HSE12s run on In2SeS (P4/nmm), 2 + 2 superlattice finished: volume per atom = 23.6 Å^3/atom
r2SCAN run on Fe1 Hf3 Se2 Zr3 (P-62m, no. 189), periodic 1/1 multilayer finished: volume per atom = 19.0 Å^3/atom